PBEsol on HSE06 geometries gives Au on Si's site next to Te on Si's site in diamond cubic Si (Fd-3m) (charge +1, spin 1, about C3v symmetry, nucleus: Au with 3 Si at 2.40 Å and 1 Te at 2.74 Å, part of the defect and with the most spin) (remark: transition-metal guests' couplings missed their lab check; the ground state is unsure; the orbital term is left out, and may be large) an isotropic HFCC of gold-197 of -19.4 MHz and an axial hyperfine constant b of the ¹⁹⁷Au nucleus (where A∥ = a + 2b) of -9.01 MHz.